According to TASK, SrGa₂As₂ [P2₁/c, monoclinic] (-2% biaxial strain in the (001) plane) (remark: doubtful: the k-points may have missed a band edge, or a crossing of bands) has a calculated direct band gap of 2.180 eV.

At the HSE06@PBE level, Ge₄SSe₃ [Pm, monoclinic] (-1% biaxial strain in the (001) plane) shows a calculated direct band gap of 1.364 eV.

According to HSE06 hybrid DFT, PbSn₃O₈ [Cmmm, orthorhombic] has a calculated direct band gap of 1.838 eV.

According to PBE0, ScLaSi₂O₇ [C2, monoclinic] has a calculated direct band gap of 7.491 eV.

At the GW (G0W0 from PBE) level, SnSiGe₂O₈ [P1̄, triclinic] (+1% biaxial strain in the (001) plane, other dimensions held) shows a calculated direct band gap of 3.640 eV.

According to HSEsol, Li₂NiO₂ [Immm, orthorhombic] has a calculated direct band gap of 4.041 eV.

At the GW (G0W0 from PBE) level, HfSi₃O₈ [P2/m, monoclinic] shows a calculated direct band gap of 3.929 eV.

At the GW (G0W0 from PBEsol) level, HfTi3O8 [P2/m] shows a calculated direct band gap of 3.609 eV.